First-principles data

platinum telluride (PtTe$_{2}$) (No. 164) was studied in sX-LDA, where its density of states within about 0.4 eV of the Fermi level equals 0.339 states/eV per atom.

InGa$_{5}$P$_{4}$As$_{2}$ (No. 21) was studied in HSE06, where its theoretical widest gap near the Fermi level equals 1.881 eV and its theoretical gap between filled and empty levels equals 1.881 eV.

Within r2SCAN, Ni3Sn2Sb (Cmcm) is found to have a formation energy of -0.2 eV per atom.

Within rVV10, a two-dimensional crystal of InGa$_{5}$Se$_{2}$S$_{4}$ (No. 8) (1 monolayer) is found to have a cleavage energy of 0.3 J/m².

Within HSE06, a (11$\bar{2}$0) slab of Ti$_{4}$C$_{3}$Bi (No. 166) (thickness t = 6.3 Å) is found to have a density of states within about 0.2 eV of the Fermi level of 0.449 states/eV per atom.

Within PBEsol, Y$_{\mathrm{Ca}}$ in calcium chromium oxide (CaCr$_{2}$O$_{6}$) (No. 12) (sublattice concentration 1/4) is found to have a net spin moment of the cell of 9 μB and a largest spin moment on one atom of 1.167 μB.

In2AlGa2As4Sb (Cm) was studied in PBEsol, where its formation energy equals -0.2 eV per atom.

A (10$\bar{1}$1) slab of scandium cobalt germanide (ScCo$_{6}$Ge$_{6}$) (No. 191) (thickness t = 11.3 Å) was studied in HSE06, where its theoretical band gap equals 0.0 eV.

A (100) film of RuCoNiAl (about 7 Å thick, with Ir for the outermost Al) was studied in PBEsol, where its net magnetic moment equals 0.6 μB per atom.

Within SCAN+rVV10, the (0001) surface of Al (R-3m) (14.0 Å film) is found to have a work function of 4.1 eV. Experiment gives Al (fcc, Fm-3m) a work function of 4.3 eV.

intermetallic WNiAl (No. 65) was studied in PBEsol, where its formation energy equals -0.2 eV per atom.

Within PET-OMat-S (machine-learned potential), intermetallic Pt$_{3}$AgCu$_{8}$ (No. 12) is found to have a volume of 13 Å³ per atom.

Within TM, Nb$_{\mathrm{Ta}}$ in zirconium tantalum silicide (Zr$_{3}$TaSi$_{2}$) (No. 42) (sublattice concentration 1/6) (remark: doubtful: it includes the strain energy of another functional's geometry) is found to have a substitution energy of -0.1 eV.

Neutral Zr$_{\mathrm{Ir}}$ in intermetallic ZrNbMoIr (No. 216) (32-site supercell) was studied in r2SCAN, where its density of states within about 0.4 eV of the Fermi level equals 0.469 states/eV per atom.

Neutral V$_{\mathrm{Al}}$ (5-fold site) in intermetallic BaAuAl$_{6}$ (No. 123) (32-atom cell, μ$_{i}$ = μ$_{i}$(pure element)) was studied in r2SCAN+SOC, where its formation energy equals 1.5 eV.

Within HISS, intermetallic Sr$_{2}$IrCu$_{3}$Ga$_{4}$ (No. 115) is found to have a density of states within about 0.4 eV of the Fermi level of 0.378 states/eV per atom.

A (100) film of La3B2N4 (about 7 Å thick, with Y for the outermost La) was studied in r2SCAN, where its density of states within about 0.2 eV of the Fermi level equals 0.318 states/eV per atom.

Within PBEsol, substitutional vanadium on the Nb site in L10 NbIr (sublattice concentration 1/16) is found to have a density of states within about 0.4 eV of the Fermi level of 0.843 states/eV per atom.

Within PBEsol, intermetallic TaAu$_{4}$ (No. 139) (remark: doubtful: it relaxed to a cell whose proportions differ from the given one's by over 8%) is found to have a density of states within about 0.4 eV of the Fermi level of 0.448 states/eV per atom, a shear modulus (Hill average) of 45.13 GPa, a Young's modulus (Hill average) of 125.3 GPa, a Poisson's ratio (Hill average) of 0.388, a longitudinal speed of sound in a polycrystal of 3.610 km/s and a transverse speed of sound in a polycrystal of 1.545 km/s.

Neutral Nb$_{\mathrm{Zr}}$ (next to 1 C and 5 N) in Zr$_{5}$NbCN$_{5}$ (No. 123) (48-site supercell) was studied in HSE06, where its density of states within about 0.4 eV of the Fermi level equals 0.247 states/eV per atom.

ordered CdSe$_{0.125}$S$_{0.375}$Te$_{0.5}$ (No. 6) was studied in Stillinger-Weber (force field), where its transverse speed of sound in a polycrystal equals 2.139 km/s and its elastic Debye temperature equals 229.5 K.

BaSr$_{5}$N$_{3}$H$_{3}$ (No. 157) was studied in HSE06 (remark: doubtful: it includes the strain energy of another functional's geometry), where its energy of mixing from Ba2NH and Sr2NH in the P-3m1 structure equals 2.776 meV/atom.

Within r2SCAN, a two-dimensional crystal of niobium molybdenum selenide (Nb$_{2}$Mo$_{3}$Se$_{10}$) (No. 8) (1 monolayer) is found to have an electron affinity of 5.4 eV.

cubic Laves phase TaCr$_{2}$ was studied in LDA, where its density of states within about 0.4 eV of the Fermi level equals 1.087 states/eV per atom.

Within optPBE-vdW, C$_{\mathrm{P}}$ (site 3 of 5) in ordered NbAs$_{0.125}$P$_{0.875}$ (No. 38) (sublattice concentration 1/14) is found to have a density of states within about 0.4 eV of the Fermi level of 0.387 states/eV per atom.

Within r2SCAN, Ti$_{\mathrm{Sc}}$ (site 2 of 3) in intermetallic Sc$_{5}$Ir$_{3}$ (No. 2) (sublattice concentration 1/20) is found to have a lattice constant a of 5.816 Å, a lattice constant b of 7.458 Å, a lattice constant c of 7.852 Å, a mean distance from the doped site to its 5 nearest neighbours of 2.656 Å and a change in volume per atom of -1.106 %.

Within LDA, a (110) slab of cadmium mercury telluride (Cd$_{2}$HgTe$_{3}$) (No. 36) (thickness t = 13.8 Å) is found to have an electron affinity of 4.5 eV.

Si substituting for N in AgH4WNS4 (I-4) (1 in 4) was studied in N12 (remark: doubtful: it includes the strain energy of another functional's geometry), where its substitution energy equals 3.9 eV.

Within r2SCAN+rVV10, Mo$_{\mathrm{Ti}}$ in intermetallic TiNb$_{6}$Ga (No. 38) (sublattice concentration 1/4) is found to have a density of states within about 0.4 eV of the Fermi level of 0.964 states/eV per atom.

Within HSE06, neutral Zr$_{\mathrm{Ge}}$ in ordered ZrCuGe$_{0.5}$Si$_{0.5}$Sb (No. 115) (32-site supercell) is found to have a density of states within about 0.4 eV of the Fermi level of 0.311 states/eV per atom.

Neutral Mg$_{\mathrm{Al}}$ in intermetallic Mg$_{2}$IrAl$_{3}$ (No. 166) (24-site supercell) was studied in HSE06, where its density of states within about 0.4 eV of the Fermi level equals 0.266 states/eV per atom.

Within PBEsol, a thin film exposing the (110) face of lanthanum oxide (LaO) (around 10 Å in thickness) is found to have a work function of 2.3 eV.